Simulation summary

According to r²SCAN, alpha-B3GdO6(0 1 0) (terminated by 2 B over 2 O) has a moment within spheres of topmost atoms (Gd) of 6.88 μB.